Calculations on Sr2PdLi in P4/mmm with PET-MAD-S 1.6 (machine-learned potential) yield a bulk modulus B_0 of 23 GPa.